First-principles data

[rev-vdW-DF2] surface reaction MoO2(C2H5)Br_ads → MoO2Br_ads + C2H5_ads over Mo(110) (remark: this method missed its lab check): E_a from the adsorbed reactant = 0.55 eV
[HSE06 on r2SCAN geometries] amorphous 1:1:2 indium-gallium-zinc oxide, In atom (bonded to 6 O at 2.06 to 2.44 Å), defect-free, quenched sample 4 (remark: such values missed their lab check, which had only other elements; a learned potential made the glass): ¹¹⁵In quadrupolar coupling constant C_Q = 223 MHz
[DFT (r2SCAN)] interstitial oxygen in amorphous indium gallium oxide (In:Ga = 2:1), charge -1, with O bonded to Ga at 1.98 Å, In at 2.37 Å, In at 2.41 Å, In at 2.48 Å (remark: a learned potential made the glass): atoms-in-molecules (AIM) charge on that oxygen atom = -1.00 e
[ωB97M-V/SMD//B3LYP-D4 with no outer waters] [RuF2(H2O)4]+ in water, octahedral, doublet: HOMO energy = -9.472 eV, lowest virtual orbital energy ε_L (possibly a diffuse state) = -0.651 eV, implicit-solvent free energy of solvation = -405.5 kJ mol⁻¹, dipole moment about the center of mass = 12.35 D
[LAK + a wind-force scattering model] Cu2Al3 [P-3m1], jump of one host Al atom into a neighboring Al vacancy, 2.8 Å jump with fractional vector 0.33, 0.67, 0.3, from the 2d Al site to an equivalent one (remark: the same calculation in r2SCAN missed its lab check): wind effective charge–resistivity product K for current along the hop direction (negative if the atom is pushed with the electrons) = -74 micro-ohm cm
[ωB97X-D3(BJ)] gaseous StBu, name: tert-butanethiyl radical: net Hirshfeld spin on the carbon centre with no bonded hydrogen neighbours = 0.03, Hirshfeld ρ_s(S) = 0.90
[PBEsol on r2SCAN+rVV10 geometries] SrZrO3 perovskite, (001) film at -2% biaxial strain, space group P21/m, pseudocubic axes a ≤ b (remark: not checked against measurements): mean Born dynamical charge of oxygen in the a direction = -2.82 e, site-averaged b-axis Born effective charge of oxygen = -2.81 e, mean cc component of the Born effective charge tensor of O = -2.79 e
[harmonic transition-state theory on RPBE//rev-vdW-DF2] formation of HF* and Pt* from PtF* and H* on the Si-terminated (011) surface of PtSi (lattice constants b < a < c): log10 of the forward rate constant in site⁻¹ s⁻¹ at 200 °C and unit coverages = -4.3, log10 of the forward rate constant in site⁻¹ s⁻¹ at 300 °C and unit coverages = -1.4, log10 of the forward rate constant in site⁻¹ s⁻¹ at 400 °C and unit coverages = 0.6, log10 k_b (s⁻¹ per site, unit coverages) at 300 °C = 5.8